Compound  Space group  System  Functional  ΔEf [eV]
rhombohedral Al4MnNi3  R-3m  neutral v_Mn, Mn-rich regime  DFT-r2SCAN  -0.22
cubic O3RaTa  Pm-3m  neutral v_O, O-rich regime  DFT-r2SCAN  6.99
rhombohedral GeSrTe2  R-3m  neutral v_Te, Te-rich regime  r2SCAN+rVV10  3.07
orthorhombic Ca2ClO4V  Pbcm  neutral Va_O, O-rich regime  DFT-r2SCAN  5.63
Cd2HfSiO6  P21/c  neutral O vacancy, O-rich  DFT-r2SCAN  5.32
Ba8CoFe3S16  Pm  neutral S vacancy, S-rich  r2SCAN+rVV10  0.35
triclinic Mn8O33Sb16  P1  neutral v_O, O-rich regime  r2SCAN+U  0.86
tetragonal C19Hf26Mo4N13Nb2  P4/mmm  neutral v_N, N-rich regime  DFT-r2SCAN  3.87
monoclinic FeLi3NiO8Sc3  C2  neutral v_Ni, Ni-rich regime  r2SCAN+U  0.47
tetragonal HfN4Zr4  I4/m  neutral v_N, N-rich regime  DFT-r2SCAN  3.83
hexagonal AlNZr2  P6_3/mmc  neutral v_Al, Al-rich regime  DFT-r2SCAN  3.09
orthorhombic AsIn2O8V  Pmma  neutral Va_O, O-rich regime  DFT-r2SCAN  2.23